First-principles data

YLu3Ni4Sb4 [P-43m], at 12 GPa | PBEsol | V/N 18.1 Å^3/atom